With GW (G₀W₀@r²SCAN), we obtain for KCrSeTe (R3m) a calculated band gap of 1.67 eV.

With DFT-PBEsol, we obtain for a (11-20)-oriented CaPdZnGa surface (R3m) (8.7 Å thick layer) a work function of 3.88 eV.

Calculations on a (110)-oriented NbV4Mn5 surface (P4/mmm) (6.1 Å thick layer) with DFT-r2SCAN (remark: doubtful) yield a surface energy of 2.13 J/m2.

With DFT-PBEsol, we obtain for a neutral Hg vacancy defect (site 3 of 3) in Cd2Hg5Te7 (I-4m2) (28 atoms/cell) (remark: doubtful) a net spin moment of the cell of 0.296 μB and a largest spin moment on one atom of 0.037 μB.

Calculations on a (100)-oriented ordered In0.4Ga0.6P surface (I-4m2) (7.9 Å thick layer) with HSEsol+SOC (remark: doubtful: it includes the strain energy of another functional's geometry) yield a surface energy of 0.83 J/m2.

Calculations on a neutral Si vacancy defect (5-fold site) in La2Pt4GeSi3 (P-4m2) (30-atom host supercell, chemical potentials taken from the elemental phases) with DFT-r2SCAN yield a defect formation energy of 2.50 eV.

Calculations on Ti2NbRu3 (P4/mmm) with DFT (LDA) yield an energy of formation of -0.57 eV/atom.

Calculations on ZrFeOs2B2 (Cmmm) with MACE-MPA-0 (machine-learned potential) (remark: doubtful: the cell and its end members may not have kept one structure) yield an energy of mixing from ZrFe3B2 and ZrOs3B2 in the P6/mmm structure of -4.444 meV/atom.

With r²SCAN+SOC, we obtain for CrPd4 (I4/m) (remark: not the ground state) a density of states within about 0.4 eV of the Fermi level of 1.121 states/eV per atom, a largest spin moment on one atom of 3.508 μB and a largest orbital moment on one atom, in size of 0.032 μB.

With r²SCAN+rVV10, we obtain for a 2D form of CaMnCl4 (P2/m) (layer count 1) a largest spin moment on one atom of 4.579 μB.

With HSE12s, we obtain for a (10-10)-oriented Ba2PdSn6 surface (P-3m1) (17.8 Å thick layer) a density of states within about 0.2 eV of the Fermi level of 0.292 states/eV per atom.

Calculations on Y3RhAg2Ga3 (P-62m) with DFT-PBEsol yield a volume of 19.8 Å³/atom.

Calculations on a (010)-oriented ordered CdS0.25Se0.75 surface (C2/m) (5.9 Å thick layer) with DFT-r2SCAN yield a work function of 5.02 eV.

With DFT-HSE06, we obtain for a (100)-oriented SrCuTaS4 surface (P2_1/m) (11.1 Å thick layer) a surface energy of 1.13 J/m2.

With rev-vdW-DF2, we obtain for a (0001)-oriented IrCo2Al4 surface (R-3m) (12.9 Å thick layer) a density of states within about 0.2 eV of the Fermi level of 0.595 states/eV per atom.

Calculations on Cu4Bi4Hf2O8SeS3 (Amm2) with SevenNet-l3i5 (machine-learned potential) (remark: doubtful: the cell and its end members may not have kept one structure) yield an energy of mixing from Cu2Bi2HfO4Se2 and Cu2Bi2HfO4S2 in the I4/mmm structure of 0.264 meV/atom.